Compound; Symmetry; Case; Theory; Remark; Result; experiment
Fe3Co3Pt; I4mm, #107; -; DFT (PBEsol); -; magnetization M 1.93 Bohr magnetons per atom; -
GdAl; -; (110) film, about 8 Å thick, with Mg for the outermost Al; DFT-LDA; -; calculated energy gap 0.00 eV; -
Hf2CoCu3Al2; P3m1, #156; Al(Cu)^{×} defect (next to 3 Al, 1 Co, 3 Cu and 4 Hf), supercell size: 32 atoms; r²SCAN+SOC; -; near-Fermi-level density of states (DOS, window half-width ≈ 0.4 eV) 0.397 states/eV per atom; -
ScOCl; Pmmn, #59; -; SevenNet-l3i5+D3(BJ) (machine-learned potential); -; enthalpy of formation -3.05 eV/atom; formation enthalpy = -957.3 kJ/mol (298 K)
MgScHfFe; P4mm, #99; (110) surface plane, slab thickness = 6.5 Å; r²SCAN+rVV10; doubtful; near-Fermi-level density of states (DOS, window half-width ≈ 0.2 eV) 0.853 states/eV per atom; -
CuFeI4; C2; Co substituting for Fe, 1 in 6; r2SCAN meta-GGA; -; "unit cell dimension a 8.810 Å; lattice constant b 11.47 Å; unit-cell edge length c 6.211 Å; average nearest-neighbor distance at the 4-coordinate dopant site 2.547 Å; volume change per atom -0.445 %"; -
Hf2FeIr; Fm-3m, #225; Ti(Hf) defect, 1-in-16 replacement; r2SCAN meta-GGA; doubtful; substitution energy E_sub 0.17 eV; -
Sr3CaSn4O12; Pm, #6; V(O)^{×} defect (site 3 of 8), 40-atom simulation cell, with respect to the elemental phases; r2SCAN meta-GGA; -; formation energy 4.70 eV; -
CsCl2; I4/mmm; -; DFT (PBEsol); -; enthalpy of formation -1.45 eV/atom; -
Rh5Co7; P3m1, #156; Ag(Rh) defect (site 4 of 5), 6.67% Ag-doped; BLYP; -; "near-Fermi-level density of states (DOS, window half-width ≈ 0.4 eV) 1.242 states/eV per atom; spin polarization P close to the Fermi level -15.64 %; net spin magnetisation per cell 41.48 μB; maximum spin magnetic moment on a single atom 1.823 μB"; -
Fe12CoGe3; Pm-3m, #221; -; PBEsol+DMFT; -; "largest long-lived d-shell local moment in the paramagnetic state 2.227 μB; largest unscreened (instantaneous) d-shell local moment 2.540 μB"; -
BaCa3Ge2; Pmc21, #26; (110) surface plane, slab thickness = 8.6 Å; HSE12+SOC; -; valence band maximum below the vacuum level 2.58 eV; -
MgZn2Se3; I-4m2; -; DFT-LDA; -; CBM effective mass 0.11 m0; -
Ta3In; P4/mmm, #123; (110) surface plane, slab thickness = 12.1 Å; HSE06 hybrid DFT; -; work function 4.80 eV; -
TaNb14Rh; P4/mmm, #123; V(Nb)^{×} defect (site 1 of 5), 32-atom simulation cell, with respect to the elemental phases; PET-OMAD-S (machine-learned potential); -; formation energy 2.76 eV; -
Ge2SeTe; Cm; -; GW (G0W0 from PBE); -; calculated smallest valence-to-conduction band gap at the same k-point 0.768 eV; -